Relaxed structures from a DFT study of a 6-layer stack of MoS2 in AbA BcB AbA BcB CaC BcB stacking; sites lettered from the bottom, anions in capitals

They can include metastable forms, forms that only their symmetry keeps from distorting, and reference structures, such as a clean host or a free molecule. Many lattices were held, and may come from another functional.

A free-standing sheet (6 Mo and 12 S atoms), relaxed in r2SCAN+rVV10:
18
Lattice="2.7463 -1.5856 0 2.7463 1.5856 0 0 0 49" pbc="T T F"
S 0 0 7.406
Mo 1.831 0 8.964
S 0 0 10.523
S 1.831 0 13.626
Mo 3.662 0 15.184
S 1.831 0 16.742
S 0 0 19.837
Mo 1.831 0 21.395
S 0 0 22.954
S 1.831 0 26.046
Mo 3.662 0 27.604
S 1.831 0 29.163
S 3.662 0 32.257
Mo 0 0 33.816
S 3.662 0 35.374
S 1.831 0 38.478
Mo 3.662 0 40.037
S 1.831 0 41.595

A free-standing sheet (6 Mo and 12 S atoms), relaxed in rev-vdW-DF2:
18
Lattice="2.7394 -1.5816 0 2.7394 1.5816 0 0 0 49" pbc="T T F"
S 0 0 7.531
Mo 1.826 0 9.102
S 0 0 10.674
S 1.826 0 13.69
Mo 3.653 0 15.261
S 1.826 0 16.833
S 0 0 19.849
Mo 1.826 0 21.421
S 0 0 22.993
S 1.826 0 26.008
Mo 3.653 0 27.579
S 1.826 0 29.152
S 3.653 0 32.167
Mo 0 0 33.738
S 3.653 0 35.31
S 1.826 0 38.326
Mo 3.653 0 39.898
S 1.826 0 41.469

A free-standing sheet (6 Mo and 12 S atoms), relaxed in optB86b-vdW:
18
Lattice="2.7376 -1.5805 0 2.7376 1.5805 0 0 0 49" pbc="T T F"
S 0 0 7.476
Mo 1.825 0 9.047
S 0 0 10.62
S 1.825 0 13.657
Mo 3.65 0 15.229
S 1.825 0 16.801
S 0 0 19.837
Mo 1.825 0 21.41
S 0 0 22.982
S 1.825 0 26.018
Mo 3.65 0 27.59
S 1.825 0 29.163
S 3.65 0 32.199
Mo 0 0 33.771
S 3.65 0 35.343
S 1.825 0 38.38
Mo 3.65 0 39.953
S 1.825 0 41.524

A free-standing sheet (6 Mo and 12 S atoms), relaxed in LDA:
18
Lattice="2.7023 -1.5602 0 2.7023 1.5602 0 0 0 49" pbc="T T F"
S 0 0 7.915
Mo 1.802 0 9.471
S 0 0 11.03
S 1.802 0 13.918
Mo 3.603 0 15.476
S 1.802 0 17.034
S 0 0 19.933
Mo 1.802 0 21.492
S 0 0 23.05
S 1.802 0 25.951
Mo 3.603 0 27.509
S 1.802 0 29.068
S 3.603 0 31.965
Mo 0 0 33.523
S 3.603 0 35.081
S 1.802 0 37.969
Mo 3.603 0 39.529
S 1.802 0 41.085
